First-principles data

β-Si3N4(0001) with 6.0 F and 6.0 NH per nm², band of the antisymmetric Si-N stretch of NH bonded to two Si (mixed with the bend of NH bonded to two Si; Si-F stretch of F bonded to Si; 9 modes per cell), computational cell 1.5 nm² in area by rev-vdW-DF2 (remark: such values missed their lab check in r2SCAN+rVV10) → intensity-weighted harmonic frequency ΣI_iω_i/ΣI_i 940 cm-1
amorphous gallium zinc oxide with an atomic Ga:Zn ratio of 1:1, Zn atom (bonded to 4 O; 3.30 Å from the defect) at an O vacancy with one H 3.9 Å away (charge -1; as H on metal; the missing O was bonded to 3 Ga; the metals nearest to the vacant site are Ga at 1.3 Å, Ga at 1.5 Å, Zn at 1.8 Å, Zn at 3.2 Å and Zn at 3.3 Å) by r2SCAN (remark: not checked against measurements; a learned potential made the glass; metals trap two of the electrons; without the cell's charged background, about 0.2 eV higher per unit of positive charge; with the core hole its sign may differ) → initial-state Zn 1s core-level binding energy shift relative to the Zn average in the defect-free film -0.64 eV, Zn 1s binding energy shift without final-state effects, relative to the same atom in the absence of the defect -0.48 eV
amorphous In-Ga-Zn oxide (In:Ga:Zn = 3:1:1), O atom (bonded to 2 In, 1 Ga and 1 Zn at 1.87 to 2.45 Å), defect-free, quenched sample 8 by LAK on r2SCAN geometries (remark: such values missed their lab check; a learned potential made the glass) → ¹⁷O NMR quadrupolar coupling parameter C_Q -3.92 MHz
PtSSe (S-Pt-Se from the top) on PtS$_{2}$ halfway between AbC AcB and AbC BaC stacking, sites labeled bottom to top, uppercase for anions and lowercase for cations, strained to the same lattice parameter by rev-vdW-DF2 in Quantum ESPRESSO on VASP's geometries (remark: not checked against measurements; sensitive to the choice of valence shells) → relative energy ΔE (reference: AbC AcB stacking) 28.50 meV per unit cell
InMe3 adsorbed on TiN(111), with a full layer of F in the places of the next N, molecular adsorption, coverage 1.08 nm⁻² by r2SCAN+rVV10 (remark: not checked against measurements; an idealized termination) → adsorption energy E$_{ads}$ (negative = exothermic) -0.53 eV
HZO (HfZrO$_{4}$) (space group Pc), Sc$_{\mathrm{Hf}}$–F$_{\mathrm{O}}$ pair, polar orthorhombic phase, Hf and Zr in alternate (001) planes, charge -1, spin 1/2, on the O site with 2 Hf and 1 Zr at a mean 2.11 Å, about C1 symmetry, nucleus: Zr with 7 O at 2.06 to 2.26 Å, 3.52 Å from the atom with the most spin by r2SCAN on HSE06 geometries → Voronoi spin population of the atom 0.027 electrons
o-Hf$_{0.5}$Zr$_{0.5}$O$_{2}$(100)/a-SiO$_{2}$ heterostructure, Si atom (bonded to 4 O at 1.57 to 1.65 Å; 3.5 Å from the defect's centre; 0.9 Å into the amorphous SiO2 from the interface) at an O vacancy with 2 Al in place of Hf and Zr beside it (charge 0; 1.1 Å into the orthorhombic Hf0.5Zr0.5O2 from the interface) in a stack by PBEsol ΔSCF on HSE06 geometries (remark: atoms' shifts narrowly missed their lab check; one small model of the interface; the alloy is an ordered stand-in; the frozen core made Si's shifts 12% too large in test molecules) → Si 2p binding energy shift relative to the average inside the defect-free amorphous SiO$_{2}$ 0.09 eV, initial-state part of ΔE$_{B}$(Si 2p) w.r.t. the mean E$_{B}$ of interior sites in amorphous SiO$_{2}$ with the defect absent 0.47 eV, core-hole relaxation contribution to the Si 2p chemical shift vs. the defect-free a-SiO$_{2}$ interior average -0.38 eV
SiO$_{2}$ on strain-free, (001)-oriented Si$_{0.25}$Ge$_{0.75}$, Ge atom (bonded to 1 F at 1.76 Å, 2 Si at 2.37 to 2.44 Å and 1 Ge at 2.47 Å; bonded to the added F; 1.5 Å into the Si0.25Ge0.75 from the interface) at a Ge dangling bond (backed by two Si and one Ge) with added F (charge 0; 0.6 Å into the Si0.25Ge0.75 from the interface) in a stack by PBEsol ΔSCF on HSE06 geometries (remark: atoms' shifts narrowly missed their lab check; one small model of the interface; the alloy is an ordered stand-in) → Ge 2p CLS vs. the mean BE in the defect-free Si$_{0.25}$Ge$_{0.75}$ interior 0.40 eV, Ge 2p binding energy shift due to initial-state effects, relative to the line averaged over the Si$_{0.25}$Ge$_{0.75}$ interior before the defect is introduced 0.05 eV, Ge 2p final-state shift vs. the average peak position in the interior of the pristine Si$_{0.25}$Ge$_{0.75}$ 0.35 eV
monoclinic ZrO2 (space group P21/c), Al on Zr's site next to interstitial H, charge +1, spin 1/2, about C1 symmetry, nucleus: O with 1 Al at 1.96 Å and 3 Zr at 2.14 to 2.34 Å, 2.7 Å from the atom with the most spin by HSE06 (remark: a lower, rearranged state exists) → smallest-magnitude principal value of the ¹⁷O hyperfine tensor 0.82 MHz, ¹⁷O HFC principal value A$_{ii}$ (second largest in magnitude) 0.93 MHz, largest-magnitude principal value of the ¹⁷O hyperfine tensor -13.2 MHz, core-polarization contribution to the ¹⁷O isotropic hyperfine coupling constant 3.65 MHz
H$_{2}$O$_{2}$/hydroxylated bixbyite In$_{2}$O$_{3}$(111), bridging OH density 3.4 nm⁻², molecular adsorption, coverage 0.56 nm⁻² by r2SCAN+rVV10 → deformation energy of the surface 0.16 eV, adsorbate deformation energy 0.14 eV, interaction energy (E$_{int}$) of the distorted fragments, adsorbate and surface -1.82 eV, dispersion component of the adsorption energy from the nonlocal correlation functional -0.19 eV, ΔZPE of adsorption 0.06 eV, ω$_{max}$ of the adsorbate (harmonic) 2962 cm-1
tetragonal SrTiO3 (space group I4/mcm), Tc on Ti's site, charge +2, spin 1/2, about C1 symmetry, nucleus: Sr with 12 O at 2.65 to 2.87 Å, 3.42 Å from the atom with the most spin by PBEsol on HSE06 geometries (remark: some of the distortion may be the host's own) → C$_{Q}$(⁸⁷Sr) 11.8 MHz, Voronoi spin population of the atom 0.002 electrons
amorphous SiOCN network in which 11% of the atoms are hydrogen (simulation cell Si$_{40}$O$_{40}$N$_{18}$C$_{10}$H$_{14}$), reaction Si-O + CH3OH → Si-OCH3 + H-O of one molecule with one Si-O bond, for cleavage of one 1.63 Å bond selected for a low transition-state energy, where the attacked Si has 4 O neighbors and the departing O has 2 Si neighbors, with an Si–O–Si angle of 144° by rev-vdW-DF2 on r2SCAN+rVV10 geometries (remark: the same calculation in r2SCAN+rVV10 missed its lab check on reaction energies; the glass is a bond-switching model) → energy of the product minus that of the free molecule plus the empty glass -0.75 eV
amorphous gallium zinc oxide with an atomic Ga:Zn ratio of 1:2, Zn atom (with a share of the trapped electrons; neighbours O at 1.86 and 2.18 Å; nearest metal Ga at 2.42 Å; 2.61 Å from the defect) at interstitial H (charge -1; as a hydroxyl; nearest metals Ga at 2.5 Å, Zn at 2.6 Å, Zn at 2.7 Å, Zn at 2.8 Å and Ga at 2.8 Å) by r2SCAN (remark: such values missed their lab check; a learned potential made the glass; metals trap two of the electrons, and in HSE06 such forms are almost never as stable as charge +1) → C_Q (e²qQ/h) of ⁶⁷Zn -46.6 MHz, asymmetry parameter η of the electric field gradient tensor 0.78
gaseous POCl3, name: phosphoryl chloride by G0W0@ωB97X-D3(BJ)//ωB97X-D3(BJ) → ionization energy of occupied level 7, counted from the highest, degenerate levels grouped 16.7 eV, ionization energy of occupied level 8, counted from the highest, degenerate levels grouped 19.9 eV
cubic aluminum nitride (AlN) (space group F$\bar{4}$3m), (111) facet, 20.2 Å slab with stepped termination, surface cell a = 6.18 Å, b = 6.18 Å, γ = 60°, one of its two surfaces, outermost Al site by r2SCAN (remark: may depend on the slab's thickness) → QTAIM atomic charge 2.22 e, shortest aluminum-nitrogen distance 1.852 angstrom
interstitial O atom near the interface of Al$_{2}$O$_{3}$ with GaN(0001), 5.9 Å into the GaN from interface 1, the Ga face, (0001), of GaN against Al2O3, bonded to 4 Ga at charge +2, bonded to 3 Ga + 1 N at charge 0, Fermi level at the VBM of GaN, against O2 molecules by HSE06 (remark: one site in one model; includes a wider rearrangement of the stack; the defect moves or rebonds away from this site; not checked against measurements) → formation energy of the defect with charge q = +2 -1.21 eV, formation energy of the defect with charge q = +1 0.30 eV
a-In-Ga-Sn-O (In:Ga:Sn = 4:1:1) containing an H_i defect, simulation cell of 155 atoms, sample ID 2, Fermi level at the conduction band bottom, energies vs. ½H$_{2}$ by r2SCAN (remark: a learned potential made the glass; not checked against measurements) → formation energy E^f[X^q] of the lowest-energy site, q = +1 -1.65 eV, formation energy E$_{f}$ at the most favorable site for charge -1, with the -1 state restricted to the hydride 0.97 eV
4H-silicon carbide (space group P6$_{3}$mc), O$_{\mathrm{i}}$–Ti$_{\mathrm{Si}}$ pair, ground-state configuration in each charge state by HSE06 (remark: not checked against measurements) → Fermi level above E$_{V}$ at which the stable charge state changes between 0 and -2, for a hydrostatic volume change of -1.5% 2.580 eV, Fermi level above E$_{V}$ at which the stable charge state changes between 0 and -2, for a hydrostatic volume change of +1.5% 2.580 eV, Fermi level above E$_{V}$ at which the stable charge state changes between 0 and -2, with -2% biaxial strain in the (001) plane 2.649 eV, Fermi level above E$_{V}$ at which the stable charge state changes between 0 and -2, with +2% biaxial strain in the (001) plane 2.333 eV, thermodynamic transition level (0/-2) relative to the valence band maximum, uniaxial stress along [100] giving -1% strain, energetically preferred orientation 2.557 eV, thermodynamic transition level (0/-2) relative to the valence band maximum, uniaxial stress along [100] giving +1% strain, energetically preferred orientation 2.521 eV
gaseous Sn(OtBu), name: (tert-butoxo)tin by binary-encounter-Bethe (BEB) theory on G0W0 levels//ωB97X-D3(BJ) (remark: not checked against measurements) → ⟨σ$_{ion}$ v⟩ for Maxwellian electrons at kT_e = 2 eV 1.4e-15 m³/s, ⟨σ$_{ion}$ v⟩ for Maxwellian electrons at kT_e = 3 eV 6.9e-15 m³/s, ⟨σ$_{ion}$ v⟩ for Maxwellian electrons at kT_e = 5 eV 3.3e-14 m³/s, ⟨σ$_{ion}$ v⟩ for Maxwellian electrons at kT_e = 10 eV 1.4e-13 m³/s
dissociation step *Ru(CO)$_{4}$ → *Ru(CO)$_{3}$ + *CO on the (110) facet of RuAl terminated by both Al and Ru by optB88-vdW//rev-vdW-DF2 (remark: this method puts whole depositions too far uphill; a bond is so stretched that an adsorbate may be little more than its pieces; a ligand is bound by another atom than usual) → ΔE$_{rxn}$ (species adsorbed separately) 0.10 eV
monoclinic Al7 B1 N8 (space group Cm), Ni$_{\mathrm{Al}}$, ordered alloy, Wyckoff position 4b, coordinated by 4 N at an average distance of 1.90 Å by DD-RSH-CAM → d$_{NN}$(Ni–N) at q = -1 1.98 angstrom, Δr(Ni) from the lattice site, q = -1 0.09 angstrom, d$_{NN}$(Ni–N) at q = -2 2.02 angstrom, Δr(Ni) from the lattice site, q = -2 0.26 angstrom
one N atom on suspended 1H-WS$_{2}$ monolayer with a closest-spaced top–bottom pair of S vacancies by rev-vdW-DF2 on r2SCAN+rVV10 geometries (remark: r2SCAN+rVV10 missed the one such barrier measured; bonds of the sheet break open; partly strain, at r2SCAN+rVV10's lattice constant) → energy at the translocation transition state referenced to the gas-phase atom -6.21 eV, energy at the through-sheet transition state with respect to half a N$_{2}$ molecule -1.09 eV, transmission transition-state energy referenced to the adsorbed atom on the undefected layer -4.97 eV
pristine (110) facet of rutile-phase GeO$_{2}$, etch step *Ge + *OH + HBr(g) → *Ge-Br + H2O(g) (HBr turning OH into H2O; once the site has reacted with 1 HBr), simulation box with 1.07 nm² in-plane area by RPBE//r2SCAN+rVV10 (remark: not checked against measurements; sensitive to the slab's thickness) → forward barrier from the adsorbed state 0.14 eV, ΔE‡ measured from the separated reactants 0.22 eV, ΔE‡_rev (adsorbed products → TS) 0.18 eV
C (space group Fd-3m), Al on C's site next to S on C's site, charge 0, spin 1/2, about Cs symmetry, nucleus: Al with 6 C at 1.74 to 2.33 Å and 1 S at 2.01 Å, part of the defect, 2.01 Å from the atom with the most spin by DD-PBE0 on HSE06 geometries → ²⁷Al nuclear quadrupole coupling constant (NQCC) 29.6 MHz, Voronoi spin population of the atom 0.004 electrons
sinoite (disilicon dinitride oxide), P$_{\mathrm{Si}}$–P$_{\mathrm{Si}}$ pair, charge -1, spin 1/2, about C1 symmetry, nucleus: O with 1 P at 1.62 Å and 1 Si at 1.64 Å, 1.62 Å from the atom with the most spin by DD-PBE0 on HSE06 geometries (remark: this charge is never the stable one) → isotropic part of the ¹⁷O hyperfine tensor -16.4 MHz, anisotropic ¹⁷O hyperfine coupling constant b (A∥ = a + 2b) -13.9 MHz, e²qQ/h for ¹⁷O -5.59 MHz, Voronoi spin population of the atom 0.087 electrons
bare Pt(111), N atom (bonded to 2 C, and to Pt of the surface) of intact adsorbed pyridine, coverage 0.94 per nm² by r2SCAN+rVV10 → N-C bond distance 1.39 angstrom, d(N–Pt_surf) 2.13 angstrom, height relative to the topmost heavy atom of the surface before adsorption 2.1 angstrom
gaseous MnCp(CO)(OH2)⁻, quartet, in loosely held pieces, anion of: aqua(carbonyl)(cyclopentadienyl)manganese by ωB97X-D3(BJ) → minimum interatomic separation between Mn and C 1.775 angstrom
As on Se's site in free-standing monolayer 1T-HfSe2 by r2SCAN+rVV10 (remark: depends on the cell's size; the carrier is lower when delocalised; such values missed their lab check) → (2+/+) charge transition level above the VBM -0.45 eV, (2+/+) charge transition level below the CBM 1.40 eV, charge-state transition energy E(+2/+1) on the absolute vacuum scale -6.35 eV
amorphous InGaZn$_{4}$O$_{7}$ with an amorphous Al$_{2}$O$_{3}$ overlayer, Zn atom (bonded to 4 O at 1.91 to 2.15 Å; 2.1 Å from the defect's centre; 0.1 Å into the amorphous Al2O3 from the interface) at an O vacancy (charge +2; 1.0 Å into the amorphous InGaZn4O7 from the interface) in a stack by r2SCAN ΔSCF on HSE06 geometries (remark: atoms' shifts narrowly missed their lab check; one small model of the interface; includes a wider rearrangement of the stack) → Zn 2p binding energy shift with respect to the same atom without the defect 0.99 eV
short-circuited TiN(111)/Hf$_{0.5}$Zr$_{0.5}$O$_{2}$(001)/TiN(111) capacitor with a polar Pca2_1 film and Ti-terminated electrodes, 8 cation planes thick, ordered alloy, rock-salt TiN strained to the film, abrupt single-domain model, polarization relative to cubic fluorite, Pt in place of the metal of the electrode's first plane at the top interface, polarized toward the top interface by PBEsol on r2SCAN+rVV10 geometries (remark: not checked against measurements; an electrode reconstructed) → out-of-plane electric field E$_{z}$ inside the film (negative if antiparallel to P) 9.0 MV/cm
zircon (ZrSiO$_{4}$), N$_{\mathrm{O}}$–N$_{\mathrm{O}}$ pair, charge -1, spin 1/2, about C1 symmetry, nucleus: Zr with 7 O at 2.12 to 2.35 Å and 1 N at 2.19 Å, 4.77 Å from the atom with the most spin by HSE06 (remark: this charge is never the stable one; the isotropic part is numerically unsure by about 3 MHz; the isotropic part lacks core polarization) → ⁹¹Zr principal hyperfine coupling constant of smallest magnitude -8.69 MHz, ⁹¹Zr hyperfine interaction tensor eigenvalue of second-largest magnitude -8.89 MHz, ⁹¹Zr principal hyperfine coupling constant of largest magnitude -14.9 MHz
3-atom Fe cluster on clean Si(100), p(2×2) asymmetric-dimer reconstruction, no reaction with the surface by r2SCAN+rVV10 (remark: this method missed its lab check; may include a change of the surface itself; an atom lies within the surface; the two forms lie at unlike depths, so it's no preference of shape; rests on an intact structure that is metastable against reacting with the surface; the flat form isn't level) → total energy difference, heaped or upright configuration minus flat-lying configuration 0.51 eV